Calculated properties

With GGA-PBEsol, we obtain for substitutional Sc (Sc_C) in cubic C [Fd-3m] (q = +1) (remark: rough, as its electronic state depends on the k-points; rough, as it relaxed to another structure than r2SCAN's; that move may be an artifact of one k-point; rough, as its distortion may be an artifact of one k-point) a Sc-C bond length (2 nearest C atoms) of 1.84 Å, a harmonic scandium–carbon stretch constant for the 2 closest carbon atoms of 24.5 eV/Å², a 3rd shortest Sc–C interatomic distance of 1.96 Å, a Sc–C bond-stretching force constant k (3rd closest C atom) of 20.8 eV/Å², a distance between Sc and its 4th closest C neighbour of 2.03 Å and a Sc–C stretching force constant for the 4th nearest C atom of 16.4 eV/Å².